Computed values

| crystal | space group | functional | result | experiment |
|---|---|---|---|---|
| Sr₃Sc₂N₄ | Pnna | r2SCAN meta-GGA | density 4.13 g/cm³; decomposition energy (negative if stable) 114 meV/atom; cohesion energy 4.85 eV atom⁻¹ | - |
| LiGdSi₂N₄ | I4̄ | r2SCAN meta-GGA | density 5.14 g/cm³; decomposition energy (negative if stable) 37 meV/atom; cohesion energy 5.66 eV atom⁻¹ | - |
| Cu₂W₄O₁₁Te₂ | Ccce | r2SCAN meta-GGA | density 7.07 g/cm³; decomposition energy (negative if stable) 47 meV/atom; cohesion energy 5.76 eV atom⁻¹; electronic DOS g(EF) 0.21 per eV per atom | - |
| La3Sb5O12 | I-43m | r2SCAN meta-GGA | density 5.77 g/cm³; decomposition energy (negative if stable) -44 meV/atom; cohesion energy 5.30 eV atom⁻¹ | - |
| Ca₃(AsO₄)₂ | R3̄m | r2SCAN meta-GGA | density 4.05 g/cm³; decomposition energy (negative if stable) 24 meV/atom; cohesion energy 5.14 eV atom⁻¹ | Ca3(AsO4)2 (R3c): density 3.62 g/cm³ (293 K) |
| NaCuNb₂S₄ | P2₁/m | r2SCAN meta-GGA | density 4.64 g/cm³; cohesion energy 4.88 eV atom⁻¹ | - |
| DyMgNi₄ | F4̄3m | r2SCAN meta-GGA | density 8.43 g/cm³; decomposition energy (negative if stable) -40 meV/atom; electronic DOS g(EF) 0.67 per eV per atom | - |
| CsSi₃BP₄ | P2₁/m | vdW-DF-cx | density 3.14 g/cm³; decomposition energy (negative if stable) 99 meV/atom | - |